DFT results

At the r2SCAN meta-GGA level, a C dopant on an O site in α-quartz silicon(IV) oxide (charge +2, C1 symmetry, atom: the defect's C, with 1 O and 2 Si as neighbours) (remark: further local modes may be missing) shows a largest eigenvalue of the on-site force-constant matrix (all other atoms held fixed) of 60.8 eV/Å², a middle eigenvalue of the on-site force-constant matrix with all other atoms held fixed of 26.7 eV/Å² and a lowest eigenvalue of the single-atom Hessian (all other atoms frozen) of 12.8 eV/Å².
According to r2SCAN meta-GGA, a Zn atom (bonded to 4 O; to 5 O without the defect; 3.63 Å from the defect) at interstitial H (charge -1; as H on metal; nearest metals Zn at 1.6 Å, Zn at 1.7 Å, Ga at 2.7 Å, In at 2.9 Å and In at 3.3 Å) in amorphous InGaZnO4 cooled from the melt at 3 K/ps (remark: such values missed their lab check; a learned potential made the glass; usually not the lowest form at this charge) has a ⁶⁷Zn quadrupole coupling constant (C_Q) of 21.4 MHz and a quadrupolar asymmetry parameter ηQ of 0.13.